Relaxed structures from a DFT study of interstitial Ru in Mg3CdTe4 (P-43m)

They can include metastable forms and reference structures, such as a clean host or a free molecule. Learned potentials proposed many of the starting structures, and made any amorphous part.

A periodic cell (Cd6Mg18RuTe24, charge +2), relaxed in r2SCAN+rVV10 with forces of up to 0.11 eV/Å left:
49
Lattice="6.4584 -6.4584 6.4584 6.4584 -6.4584 -6.4584 6.4584 12.9167 0" pbc="T T T"
Te 8.326 -4.825 -4.841
Te 8.047 1.643 -4.808
Te 11.38 4.904 -4.782
Mg 6.478 -3.236 -3.284
Mg 9.698 -0.044 -3.305
Mg 6.439 3.248 -3.155
Mg 12.869 3.178 -3.189
Mg 9.745 6.515 -3.206
Mg 9.482 -6.593 -3.046
Mg 13.088 -3.054 -3.044
Te 11.263 -4.802 -1.892
Te 8.171 -1.716 -1.714
Te 8.132 4.839 -1.68
Te 11.335 -11.195 -1.601
Te 4.876 -4.765 -1.589
Te 11.216 1.559 -1.616
Te 14.653 -1.524 -1.48
Te 14.438 4.727 -1.487
Te 4.793 1.663 -1.393
Cd 6.58 -0.172 -0.164
Mg 3.08 3.415 -0.114
Cd 12.872 -6.384 -0.042
Mg 9.699 -3.274 -0.018
Mg 9.606 3.213 -0.025
Cd 6.519 6.424 -0.045
Mg 9.635 9.726 -0.015
Mg 9.697 -9.694 0.096
Mg 16.205 -3.196 0.113
Cd 12.886 0.029 0.089
Cd 12.832 6.437 0.102
Te 8.082 -4.804 1.649
Te 4.732 -1.384 1.627
Ru 4.803 1.654 1.617
Te 7.825 1.662 1.625
Te 4.882 4.597 1.62
Te 11.296 -8.007 1.657
Te 11.232 -1.669 1.66
Te 14.538 1.642 1.703
Te 11.181 4.765 1.679
Te 8.083 8.085 1.655
Mg 6.407 -3.148 3.163
Mg 9.623 0.042 3.185
Mg 9.656 -6.43 3.303
Mg 12.837 3.181 3.261
Mg 9.73 6.517 3.277
Te 7.989 -1.534 4.745
Te 14.523 4.796 4.777
Te 11.213 1.581 4.884
Cd 6.531 -6.454 6.399

A periodic cell (Cd6Mg18RuTe24, charge +4), relaxed in r2SCAN+rVV10 with forces of up to 0.16 eV/Å left:
49
Lattice="6.4584 -6.4584 6.4584 6.4584 -6.4584 -6.4584 6.4584 12.9167 0" pbc="T T T"
Te 8.179 -4.705 -4.754
Te 11.189 -1.734 -4.751
Te 11.27 4.824 -4.74
Ru 9.701 -3.237 -3.27
Mg 9.669 -6.678 -3.239
Mg 6.153 -3.278 -3.237
Mg 9.704 0.24 -3.235
Mg 12.913 3.234 -3.201
Mg 9.624 6.447 -3.219
Te 11.214 -4.712 -1.791
Te 8.166 -1.751 -1.818
Te 4.851 1.571 -1.719
Te 11.296 -11.217 -1.607
Te 14.621 -1.571 -1.592
Te 11.323 1.65 -1.597
Te 8.088 4.755 -1.615
Te 14.518 4.814 -1.606
Te 11.213 8.021 -1.582
Te 8.127 11.242 -1.616
Mg 3.238 3.228 -0.257
Cd 6.814 6.794 -0.303
Mg 16.174 -3.18 0.027
Cd 12.954 0.023 0.006
Mg 16.051 3.171 -0.002
Mg 9.784 3.29 0.004
Cd 12.891 6.429 0.009
Mg 9.658 9.634 0.028
Mg 9.684 -3.221 0.161
Cd 13.208 -6.786 0.336
Cd 6.171 0.315 0.336
Te 11.157 -8.08 1.595
Te 8.066 -4.845 1.612
Te 14.509 -4.744 1.61
Te 4.855 -1.715 1.615
Te 11.305 -1.605 1.614
Te 8.213 1.626 1.6
Te 14.527 1.622 1.674
Te 11.308 4.843 1.678
Te 8.104 8.099 1.727
Mg 9.597 -6.46 3.224
Mg 6.49 -3.28 3.226
Mg 12.879 -3.177 3.225
Mg 9.773 0.006 3.23
Mg 12.911 3.224 3.225
Mg 6.746 3.277 3.22
Mg 9.753 6.476 3.243
Te 8.071 -1.582 4.744
Te 11.254 1.663 4.856
Cd 12.583 6.118 6.154

A periodic cell (Cd6Mg18RuTe24, charge +4, atomic moments summing to 1.6 μB), relaxed in r2SCAN+rVV10 with forces of up to 0.14 eV/Å left:
49
Lattice="6.4584 -6.4584 6.4584 6.4584 -6.4584 -6.4584 6.4584 12.9167 0" pbc="T T T"
Te 8.116 1.633 -4.791
Te 11.28 4.849 -4.718
Te 7.971 -4.596 -4.627
Te 11.406 -1.843 -4.648
Mg 5.837 -3.215 -3.263
Mg 9.658 -6.509 -3.224
Ru 9.711 -3.235 -3.244
Mg 9.722 0.052 -3.217
Mg 12.911 3.231 -3.21
Mg 9.573 6.435 -3.213
Te 11.418 -4.641 -1.862
Te 7.975 -1.842 -1.888
Te 8.038 -8.032 -1.664
Te 4.787 1.613 -1.655
Te 11.336 1.575 -1.655
Te 11.322 -11.168 -1.611
Te 1.65 -1.64 -1.623
Te 8.064 4.71 -1.621
Te 14.736 -1.56 -1.525
Te 11.102 8.018 -1.525
Cd 6.805 6.749 -0.278
Mg 3.229 3.224 -0.065
Mg 9.82 3.245 -0.059
Mg 16.008 3.213 -0.066
Mg 9.691 -3.228 0.008
Cd 12.964 0.011 0.009
Cd 12.875 6.444 0.008
Mg 16.23 -3.233 0.084
Mg 9.603 9.684 0.083
Cd 13.17 -6.737 0.289
Cd 6.199 0.29 0.298
Te 11.031 -7.94 1.509
Te 8.033 -4.754 1.546
Te 11.337 -1.694 1.549
Te 8.336 1.492 1.526
Te 4.799 -1.636 1.66
Te 14.531 1.646 1.651
Te 11.3 4.819 1.65
Te 8.096 8.07 1.749
Mg 9.524 -6.356 3.224
Mg 12.877 -3.253 3.216
Mg 6.495 -3.2 3.216
Mg 9.844 -0.102 3.231
Mg 7.061 3.228 3.2
Mg 12.908 3.226 3.228
Mg 9.808 6.489 3.252
Te 8.128 -1.616 4.809
Te 11.27 1.627 4.847
Cd 12.586 6.16 6.175

A periodic cell (Cd6Mg18RuTe24, atomic moments summing to 1.8 μB), relaxed in r2SCAN+rVV10 with forces of up to 0.12 eV/Å left:
49
Lattice="6.4584 -6.4584 6.4584 6.4584 -6.4584 -6.4584 6.4584 12.9167 0" pbc="T T T"
Te 8.124 1.598 -4.856
Te 8.142 -4.797 -4.793
Te 11.315 4.847 -4.83
Mg 9.686 -0.072 -3.255
Mg 6.457 -3.192 -3.228
Mg 12.901 3.197 -3.249
Mg 9.7 6.456 -3.228
Mg 9.582 -6.519 -3.144
Te 11.242 -4.814 -1.694
Te 11.277 1.585 -1.667
Te 4.789 1.665 -1.704
Te 4.811 -4.793 -1.638
Te 8.036 -1.582 -1.598
Te 14.591 -1.638 -1.617
Te 8.122 4.791 -1.648
Te 14.478 4.775 -1.581
Cd 12.893 -6.431 -0.055
Mg 3.208 3.226 -0.051
Mg 3.218 -3.187 0.003
Mg 9.665 -3.206 -0.029
Mg 16.192 -3.24 0.007
Cd 0.045 0.043 0.002
Cd 12.932 -0.004 -0.013
Cd 6.439 0.11 0.002
Mg 9.721 3.206 -0.017
Mg 16.148 3.214 0.009
Cd 6.487 6.38 0.026
Cd 12.865 6.477 0.011
Te 11.282 -8.076 1.605
Te 8.061 -4.796 1.606
Te 11.308 -1.657 1.608
Te 14.553 1.622 1.64
Te 4.842 4.702 1.643
Te 11.278 4.806 1.649
Te 8.107 8.077 1.63
Te 4.772 -1.545 1.654
Te 8.157 1.64 1.669
Ru 4.697 1.593 1.765
Mg 9.658 -6.452 3.179
Mg 6.438 -3.173 3.199
Mg 12.958 -3.249 3.19
Mg 9.745 -0.03 3.236
Mg 12.921 3.213 3.241
Mg 9.708 6.463 3.242
Mg 6.528 3.203 3.263
Te 8.089 -8.074 4.805
Te 4.845 -4.8 4.817
Te 8.09 -1.617 4.805
Te 11.326 1.592 4.854

A periodic cell (Cd6Mg18RuTe24, charge -2), relaxed in r2SCAN+rVV10:
49
Lattice="6.4584 -6.4584 6.4584 6.4584 -6.4584 -6.4584 6.4584 12.9167 0" pbc="T T T"
Te 7.975 -4.853 -4.856
Te 8.137 1.578 -4.865
Te 11.318 4.734 -4.887
Ru 10.326 -3.823 -3.799
Mg 9.766 -6.429 -3.326
Mg 12.972 3.174 -3.268
Mg 9.764 6.415 -3.306
Mg 6.568 -3.182 -3.199
Mg 9.659 -0.114 -3.209
Te 8.146 -8.115 -1.71
Te 14.573 -1.694 -1.679
Te 4.897 1.551 -1.74
Te 11.334 1.582 -1.687
Te 8.179 4.742 -1.738
Te 11.322 8.047 -1.698
Te 8.018 -1.543 -1.563
Te 11.29 -4.887 -1.495
Mg 9.74 -9.705 -0.068
Cd 13.02 -6.571 -0.063
Cd 6.53 -6.477 -0.07
Mg 16.163 -3.316 -0.06
Mg 9.647 -3.189 -0.118
Cd 6.577 6.365 -0.085
Mg 3.301 -3.267 -0.043
Cd 12.95 -0.057 -0.045
Mg 3.318 3.093 0.016
Mg 9.744 3.161 -0.042
Cd 5.412 1.09 1.117
Te 4.809 4.938 1.54
Te 11.323 -8.151 1.59
Te 8.124 -4.848 1.588
Te 4.876 -1.745 1.592
Te 11.309 -1.667 1.588
Te 8.232 1.63 1.642
Te 14.605 1.595 1.571
Te 11.337 4.802 1.569
Te 8.149 8.047 1.577
Mg 9.747 -6.473 3.147
Mg 6.488 -3.273 3.198
Mg 12.924 -3.299 3.152
Mg 9.726 -0.054 3.21
Mg 6.41 3.177 3.173
Mg 12.951 3.183 3.161
Mg 9.707 6.394 3.185
Te 8.16 -8.159 4.735
Te 8.182 -1.748 4.792
Te 11.363 1.583 4.784
Te 11.304 8.02 4.777
Cd 12.974 6.363 6.381

A periodic cell (Cd6Mg18RuTe24, charge -1, atomic moments summing to 0.9 μB), relaxed in r2SCAN+rVV10:
49
Lattice="6.4584 -6.4584 6.4584 6.4584 -6.4584 -6.4584 6.4584 12.9167 0" pbc="T T T"
Te 8.151 1.599 -4.87
Te 11.322 4.754 -4.882
Te 7.989 -4.83 -4.841
Ru 10.28 -3.822 -3.837
Mg 9.794 -6.516 -3.301
Mg 12.957 3.171 -3.269
Mg 9.754 6.424 -3.3
Mg 6.513 -3.166 -3.184
Mg 9.654 -0.078 -3.192
Te 4.936 1.518 -1.757
Te 8.13 -8.125 -1.705
Te 14.562 -1.682 -1.676
Te 11.325 1.59 -1.674
Te 8.179 4.744 -1.728
Te 11.318 8.045 -1.685
Te 8.026 -1.557 -1.582
Te 11.278 -4.904 -1.51
Mg 9.728 -9.714 -0.067
Cd 6.52 -6.484 -0.054
Mg 16.176 -3.291 -0.067
Mg 9.638 -3.176 -0.093
Mg 3.357 3.097 -0.093
Cd 6.611 6.393 -0.088
Cd 13.056 -6.569 -0.037
Mg 3.286 -3.273 -0.045
Cd 12.948 -0.042 -0.034
Mg 9.734 3.169 -0.029
Cd 5.407 1.066 1.073
Te 4.804 4.929 1.539
Te 11.319 -8.136 1.565
Te 8.131 -4.854 1.588
Te 4.895 -1.742 1.571
Te 11.309 -1.666 1.588
Te 8.189 1.627 1.642
Te 14.601 1.6 1.58
Te 11.336 4.79 1.586
Te 8.156 8.047 1.6
Mg 9.737 -6.489 3.149
Mg 6.495 -3.284 3.189
Mg 12.94 -3.279 3.15
Mg 9.722 -0.049 3.198
Mg 6.431 3.175 3.196
Mg 12.946 3.171 3.176
Mg 9.725 6.392 3.197
Te 8.157 -8.158 4.743
Te 8.173 -1.738 4.777
Te 11.351 1.566 4.796
Te 11.324 8.027 4.79
Cd 12.967 6.353 6.375

A periodic cell (Cd6Mg18RuTe24, charge +1, atomic moments summing to 0.9 μB), relaxed in r2SCAN+rVV10:
49
Lattice="6.4584 -6.4584 6.4584 6.4584 -6.4584 -6.4584 6.4584 12.9167 0" pbc="T T T"
Te 8.004 -4.771 -4.819
Te 8.08 1.549 -4.826
Te 11.292 4.846 -4.811
Mg 9.705 -0.143 -3.29
Mg 12.891 3.181 -3.255
Mg 9.424 -6.484 -3.177
Mg 6.338 -3.15 -3.244
Mg 9.702 6.48 -3.212
Mg 6.491 3.124 -3.132
Te 11.25 -4.806 -1.917
Te 11.269 -11.167 -1.663
Te 11.318 1.488 -1.702
Te 8.17 4.75 -1.65
Te 4.79 -4.762 -1.593
Te 14.647 -1.657 -1.601
Te 8.058 -1.649 -1.646
Te 14.426 4.792 -1.57
Te 4.78 1.633 -1.385
Cd 12.858 -6.399 -0.109
Mg 9.703 -3.242 -0.088
Mg 9.856 3.212 -0.08
Mg 9.653 -9.649 0.034
Mg 3.165 -3.137 -0.009
Cd 12.966 -0.062 0.016
Cd 19.307 0.043 -0.047
Mg 3.02 3.297 -0.043
Cd 6.55 6.32 0.019
Cd 6.425 -6.393 0.06
Mg 16.183 -3.281 0.06
Cd 6.697 0.056 0.07
Te 11.217 -7.954 1.612
Te 8.088 -4.731 1.637
Te 11.367 -1.784 1.617
Te 4.718 -1.362 1.611
Ru 4.683 1.623 1.601
Te 14.546 1.622 1.646
Te 4.872 4.541 1.621
Te 8.11 8.073 1.628
Te 8.36 1.629 1.656
Te 11.3 4.826 1.661
Mg 6.385 -3.091 3.151
Mg 9.87 -0.091 3.236
Mg 6.703 3.181 3.212
Mg 9.72 6.482 3.248
Mg 9.628 -6.386 3.304
Mg 12.89 3.18 3.253
Te 8.049 -1.555 4.741
Te 14.48 4.858 4.804
Te 11.343 1.543 4.92

A periodic cell (Cd6Mg18RuTe24, charge +1, atomic moments summing to 2.5 μB), relaxed in r2SCAN+rVV10:
49
Lattice="6.4584 -6.4584 6.4584 6.4584 -6.4584 -6.4584 6.4584 12.9167 0" pbc="T T T"
Te 8.032 -4.857 -4.859
Te 8.093 1.654 -4.809
Te 11.27 4.82 -4.796
Ru 9.719 -3.263 -3.256
Mg 9.682 -6.448 -3.226
Mg 6.424 -3.237 -3.227
Mg 12.918 -3.223 -3.226
Mg 9.7 0.027 -3.23
Mg 12.912 3.233 -3.209
Mg 9.682 6.478 -3.224
Te 11.27 -11.257 -1.639
Te 8.096 -8.08 -1.641
Te 11.333 -4.867 -1.59
Te 1.658 -1.652 -1.643
Te 8.071 -1.611 -1.633
Te 14.55 -1.639 -1.637
Te 4.811 1.645 -1.637
Te 11.284 1.63 -1.626
Te 8.112 4.797 -1.647
Te 11.281 8.091 -1.621
Cd 6.59 6.575 -0.124
Mg 9.691 -3.233 0
Mg 16.14 -3.215 0.006
Cd 12.929 0.001 -0.005
Mg 3.232 3.226 0.018
Mg 9.709 3.23 0.012
Mg 16.12 3.233 0.002
Cd 12.915 6.448 -0.004
Mg 9.691 9.677 0.014
Cd 13.035 -6.581 0.113
Cd 6.371 0.087 0.091
Te 11.254 -8.093 1.645
Te 8.088 -4.817 1.616
Te 4.815 -1.638 1.649
Te 11.278 -1.629 1.614
Te 8.103 1.644 1.645
Te 14.547 1.632 1.635
Te 11.289 4.83 1.641
Te 4.865 4.877 1.598
Te 8.098 8.103 1.666
Mg 9.668 -6.435 3.224
Mg 6.469 -3.236 3.222
Mg 12.892 -3.212 3.224
Mg 9.699 -0.007 3.22
Mg 12.915 3.226 3.22
Mg 9.693 6.447 3.236
Te 8.117 -1.652 4.813
Te 11.262 1.646 4.821
Cd 12.798 6.333 6.334

A periodic cell (Cd6Mg18RuTe24, charge +3, atomic moments summing to 0.8 μB), relaxed in r2SCAN+rVV10 with forces of up to 0.10 eV/Å left:
49
Lattice="6.4584 -6.4584 6.4584 6.4584 -6.4584 -6.4584 6.4584 12.9167 0" pbc="T T T"
Te 8.115 1.642 -4.802
Te 11.285 4.849 -4.728
Te 8.024 -4.593 -4.627
Te 11.346 -1.857 -4.63
Mg 9.684 -6.459 -3.226
Mg 5.955 -3.204 -3.247
Mg 9.695 0.011 -3.224
Mg 12.913 3.23 -3.195
Mg 9.583 6.441 -3.215
Ru 9.693 -3.234 -3.104
Te 11.453 -4.72 -1.795
Te 7.934 -1.742 -1.804
Te 8.072 -8.042 -1.673
Te 4.784 1.616 -1.655
Te 11.307 1.583 -1.663
Te 11.324 -11.175 -1.622
Te 1.656 -1.638 -1.62
Te 14.705 -1.564 -1.551
Te 8.061 4.715 -1.631
Te 11.132 8.025 -1.551
Cd 6.76 6.707 -0.245
Mg 9.69 -3.231 -0.053
Mg 16.031 3.219 -0.051
Cd 12.935 0.006 0.001
Mg 3.232 3.227 -0.038
Mg 9.801 3.239 -0.047
Cd 12.904 6.445 -0.006
Mg 16.209 -3.217 0.071
Mg 9.624 9.672 0.071
Cd 13.118 -6.658 0.203
Cd 6.261 0.197 0.204
Te 11.078 -7.971 1.528
Te 8.061 -4.764 1.547
Te 8.29 1.521 1.534
Te 11.307 -1.691 1.551
Te 14.524 1.641 1.643
Te 11.308 4.824 1.642
Te 4.798 -1.64 1.654
Te 8.092 8.07 1.738
Mg 9.557 -6.372 3.212
Mg 12.865 -3.256 3.201
Mg 6.505 -3.199 3.199
Mg 9.811 -0.081 3.214
Mg 6.952 3.215 3.213
Mg 12.911 3.227 3.234
Mg 9.798 6.481 3.249
Te 8.135 -1.622 4.804
Te 11.264 1.629 4.846
Cd 12.629 6.204 6.21

A periodic cell (Cd6Mg18RuTe24, charge +3, atomic moments summing to 2.5 μB), relaxed in r2SCAN+rVV10 with forces of up to 0.14 eV/Å left:
49
Lattice="6.4584 -6.4584 6.4584 6.4584 -6.4584 -6.4584 6.4584 12.9167 0" pbc="T T T"
Te 8.103 1.637 -4.799
Te 11.251 4.827 -4.751
Te 8.136 -4.562 -4.576
Mg 9.683 -6.538 -3.221
Mg 5.989 -3.221 -3.239
Ru 9.965 -3.201 -3.22
Mg 9.723 0.068 -3.224
Mg 12.887 3.217 -3.209
Mg 9.589 6.45 -3.229
Te 8.101 -1.85 -1.884
Te 11.414 -4.859 -1.657
Te 4.815 1.608 -1.67
Te 14.495 4.857 -1.666
Te 11.282 -11.193 -1.625
Te 1.656 -1.629 -1.629
Te 14.633 -1.609 -1.594
Te 11.297 1.607 -1.617
Te 8.086 4.746 -1.63
Te 11.135 8.028 -1.558
Cd 6.693 6.656 -0.192
Mg 3.28 3.237 -0.054
Mg 9.713 -3.243 0.022
Mg 16.169 -3.238 0.034
Cd 12.946 -0.008 -0.007
Mg 16.026 3.23 -0.038
Mg 9.766 3.256 -0.005
Cd 12.883 6.447 -0.003
Mg 9.621 9.676 0.053
Cd 13.103 -6.647 0.185
Cd 6.243 0.251 0.258
Te 11.1 -7.997 1.55
Te 8.048 -4.779 1.564
Te 4.824 -1.662 1.639
Te 11.307 -1.663 1.586
Te 8.228 1.579 1.613
Te 14.524 1.635 1.63
Te 4.968 4.848 1.626
Te 11.299 4.838 1.661
Te 8.087 8.098 1.713
Mg 9.571 -6.383 3.206
Mg 6.5 -3.225 3.228
Mg 12.899 -3.226 3.213
Mg 9.782 -0.06 3.242
Mg 6.711 3.229 3.227
Mg 12.918 3.224 3.219
Mg 9.735 6.475 3.239
Te 8.134 -1.649 4.819
Te 11.275 1.644 4.831
Cd 12.574 6.158 6.166

A periodic cell (Cd6Mg18RuTe24, charge +3, atomic moments summing to 0.8 μB), relaxed in r2SCAN+rVV10 with forces of up to 0.19 eV/Å left:
49
Lattice="6.4584 -6.4584 6.4584 6.4584 -6.4584 -6.4584 6.4584 12.9167 0" pbc="T T T"
Te 11.274 4.783 -4.87
Te 8.048 -4.89 -4.797
Te 11.187 -1.674 -4.833
Mg 6.481 3.16 -3.268
Mg 12.867 3.222 -3.257
Mg 9.746 6.42 -3.269
Mg 9.637 -6.502 -3.231
Mg 6.448 -3.262 -3.248
Mg 12.758 -3.267 -3.207
Mg 9.625 -0.015 -3.245
Te 11.248 1.607 -1.691
Te 8.033 4.87 -1.724
Te 11.233 -4.899 -1.63
Te 8.124 -1.696 -1.634
Te 1.699 -1.608 -1.581
Te 4.827 1.669 -1.626
Te 14.545 4.716 -1.642
Te 11.234 8.084 -1.627
Te 14.348 -1.538 -1.545
Cd 6.759 -6.201 -0.309
Cd 6.151 -0.333 -0.294
Mg 9.637 3.238 -0.202
Mg 9.767 -9.697 -0.016
Cd 12.869 -6.505 -0.002
Mg 9.672 -3.31 0.007
Mg 3.246 -3.228 0.039
Mg 16.096 -3.244 0.045
Mg 3.15 3.139 0.026
Cd 12.649 0.228 0.26
Cd 6.647 6.195 0.261
Te 14.532 -4.876 1.592
Te 11.266 -1.732 1.63
Te 14.642 1.601 1.594
Te 8.069 8.104 1.629
Te 11.283 -8.116 1.658
Te 8.096 -4.869 1.684
Te 4.829 -1.671 1.704
Te 8.248 1.741 1.791
Te 11.126 4.587 1.812
Mg 9.731 -6.482 3.238
Mg 6.453 -3.291 3.247
Mg 13.185 3.216 3.243
Mg 9.66 -0.248 3.269
Mg 9.626 6.504 3.263
Ru 9.47 3.371 3.465
Te 11.187 1.727 4.622
Te 11.278 8.038 4.808
Te 8.037 -1.715 4.874
Cd 12.901 6.439 6.449

A periodic cell (Cd6Mg18RuTe24, charge +3, atomic moments summing to 0.9 μB), relaxed in r2SCAN+rVV10 with forces of up to 0.12 eV/Å left:
49
Lattice="6.4584 -6.4584 6.4584 6.4584 -6.4584 -6.4584 6.4584 12.9167 0" pbc="T T T"
Cd 12.876 6.366 -6.439
Te 8.212 1.526 -4.898
Te 11.223 4.707 -4.836
Te 7.966 -4.991 -4.654
Mg 9.73 -0.096 -3.283
Mg 9.628 6.406 -3.295
Mg 9.724 -6.51 -3.142
Mg 6.386 -3.299 -3.122
Mg 12.867 3.244 -3.13
Te 14.54 -1.676 -1.659
Te 7.8 4.817 -1.663
Te 11.336 -4.788 -1.638
Te 8.124 -1.663 -1.645
Te 11.258 1.529 -1.621
Te 4.747 1.854 -1.619
Te 14.563 4.794 -1.576
Te 11.187 7.977 -1.591
Te 8.092 11.248 -1.629
Mg 16.166 -3.323 -0.096
Cd 6.476 0.013 -0.078
Mg 9.656 3.221 -0.076
Mg 9.776 -9.666 0
Cd 12.948 -6.46 -0.03
Mg 9.693 -3.258 0.039
Mg 3.299 -3.184 0.009
Cd 13.011 0.018 0.018
Cd 12.872 6.382 0.012
Mg 2.978 3.013 0.2
Cd 6.758 6.673 0.249
Te 4.833 4.805 1.305
Te 8.01 1.719 1.526
Te 8.102 -4.874 1.575
Te 4.907 -1.568 1.637
Te 14.618 1.641 1.591
Te 11.233 4.74 1.645
Te 11.372 -8.075 1.658
Te 8.26 8.231 1.837
Te 11.331 -1.635 1.861
Mg 9.564 0.143 3.031
Mg 13.009 -3.471 3.082
Mg 6.546 -3.259 3.146
Mg 9.642 -6.483 3.172
Mg 12.971 3.165 3.169
Mg 6.432 3.261 3.156
Mg 9.803 6.434 3.33
Te 4.952 -4.779 4.844
Te 8.394 -1.651 4.802
Ru 11.3 -1.648 4.791
Te 11.375 1.32 4.799

A periodic cell (Cd6Mg18RuTe24, charge +1, atomic moments summing to 2.5 μB), relaxed in r2SCAN+rVV10:
49
Lattice="6.4584 -6.4584 6.4584 6.4584 -6.4584 -6.4584 6.4584 12.9167 0" pbc="T T T"
Ru 9.35 -0.185 -6.277
Te 8.1 -4.79 -4.817
Te 8.064 1.77 -4.772
Te 11.31 4.851 -4.836
Mg 9.703 6.478 -3.266
Mg 9.654 -6.471 -3.228
Mg 6.427 -3.252 -3.216
Mg 12.875 -3.287 -3.174
Mg 9.656 0.006 -3.245
Mg 12.888 3.232 -3.225
Te 8.081 -1.635 -1.662
Te 14.517 -1.628 -1.68
Te 11.27 1.611 -1.658
Te 8.127 4.782 -1.715
Te 11.238 -4.851 -1.603
Te 4.742 1.586 -1.608
Te 17.678 1.612 -1.552
Te 14.524 4.816 -1.629
Te 11.273 8.064 -1.615
Cd 12.883 -6.479 0.011
Mg 3.253 -3.206 -0.019
Mg 9.627 -3.239 0.009
Mg 16.119 -3.119 0.011
Cd 0.046 0.018 0.003
Cd 6.459 -0.01 -0.02
Cd 12.921 0.008 -0.025
Mg 9.698 3.221 -0.03
Mg 16.071 3.239 0.048
Mg 3.192 3.252 -0.014
Cd 12.896 6.417 0.026
Cd 6.704 6.453 -0.003
Te 11.268 -8.098 1.645
Te 4.813 -1.61 1.63
Te 11.265 -1.633 1.585
Te 8.044 1.687 1.597
Te 4.883 4.877 1.576
Te 8.044 -4.835 1.654
Te 14.478 1.629 1.681
Te 11.249 4.783 1.665
Te 8.141 8.148 1.663
Mg 9.646 0.011 3.095
Mg 9.621 -6.498 3.224
Mg 6.297 -3.336 3.198
Mg 9.693 6.462 3.234
Mg 12.745 -3.197 3.319
Mg 12.817 3.173 3.291
Te 8.068 -1.674 4.675
Te 14.496 4.772 4.823
Te 11.152 1.471 4.976

A periodic cell (Cd6Mg18RuTe24, charge +1, atomic moments summing to 2.6 μB), relaxed in r2SCAN+rVV10:
49
Lattice="6.4584 -6.4584 6.4584 6.4584 -6.4584 -6.4584 6.4584 12.9167 0" pbc="T T T"
Te 8.057 -4.858 -4.852
Te 11.206 -1.598 -4.861
Te 11.225 4.808 -4.858
Mg 6.279 -3.355 -3.366
Mg 9.639 -6.508 -3.268
Mg 12.868 3.229 -3.307
Mg 12.749 -3.163 -3.207
Mg 9.589 -0.014 -3.246
Mg 9.669 6.427 -3.22
Te 11.249 -4.887 -1.668
Te 8.006 -1.778 -1.745
Te 14.6 -1.721 -1.726
Te 4.781 1.637 -1.667
Te 8.028 4.78 -1.692
Te 14.502 4.772 -1.681
Te 11.289 1.536 -1.6
Te 11.239 8.053 -1.612
Mg 9.642 -3.305 -0.064
Ru 9.385 0.035 -0.141
Cd 13.174 -0.014 -0.052
Mg 9.645 3.224 -0.05
Mg 16.144 3.222 -0.062
Cd 12.933 -6.488 -0.044
Mg 16.147 -3.296 -0.025
Cd 6.405 -0.001 -0.048
Mg 3.182 3.216 -0.011
Cd 6.456 6.435 -0.022
Cd 12.935 6.436 -0.028
Mg 9.637 9.677 -0.016
Te 11.22 -1.531 1.456
Te 11.241 -8.074 1.574
Te 8.08 -4.839 1.619
Te 14.49 -4.811 1.619
Te 4.808 -1.639 1.586
Te 14.596 1.661 1.648
Te 11.266 4.797 1.559
Te 8.058 8.063 1.624
Te 8.049 1.691 1.681
Mg 9.649 -6.487 3.216
Mg 6.423 -3.25 3.186
Mg 12.823 -3.226 3.173
Mg 9.658 0.001 3.234
Mg 12.871 3.224 3.188
Mg 9.705 6.436 3.162
Te 8.078 -1.668 4.772
Te 11.288 1.597 4.793
Te 14.512 4.795 4.793
Te 11.267 8.063 4.785
Cd 12.889 6.427 6.422

A periodic cell (Cd6Mg18RuTe24, atomic moments summing to 1.9 μB), relaxed in r2SCAN+rVV10:
49
Lattice="6.4584 -6.4584 6.4584 6.4584 -6.4584 -6.4584 6.4584 12.9167 0" pbc="T T T"
Te 8.06 -4.828 -4.851
Te 11.274 4.817 -4.798
Te 11.242 -1.63 -4.748
Mg 6.458 -3.218 -3.255
Mg 9.618 0.054 -3.26
Mg 9.675 -6.414 -3.244
Mg 12.923 3.211 -3.226
Mg 9.662 6.461 -3.224
Te 14.6 -1.657 -1.656
Te 11.252 1.612 -1.659
Te 8.102 -8.088 -1.645
Te 4.815 -4.81 -1.648
Te 11.22 -4.716 -1.638
Ru 11.132 -1.68 -1.639
Te 8.116 -1.635 -1.647
Te 4.791 1.648 -1.629
Te 17.717 1.63 -1.623
Te 8.059 4.826 -1.635
Cd 12.852 -6.397 -0.034
Mg 3.225 -3.225 0.005
Mg 16.159 -3.242 0.016
Cd 6.454 -0.001 -0.026
Cd 12.918 -0.047 -0.041
Mg 9.652 3.208 -0.021
Mg 16.124 3.225 0.014
Mg 3.201 3.254 0.017
Cd 6.431 6.432 0.042
Cd 12.886 6.432 -0.031
Mg 9.578 -3.261 0.072
Te 11.264 -8.07 1.625
Te 14.497 -4.789 1.618
Te 4.813 -1.615 1.636
Te 11.217 -1.643 1.61
Te 8.066 1.634 1.629
Te 14.509 1.596 1.605
Te 11.264 4.793 1.608
Te 8.092 8.085 1.629
Te 8.018 -4.862 1.672
Mg 9.665 -6.466 3.245
Mg 12.866 -3.209 3.221
Mg 9.659 0.009 3.224
Mg 6.478 3.242 3.235
Mg 12.889 3.198 3.217
Mg 9.703 6.459 3.201
Mg 6.425 -3.213 3.254
Te 8.057 -1.606 4.835
Te 11.274 1.608 4.835
Te 14.526 4.795 4.815
Cd 12.891 6.429 6.445
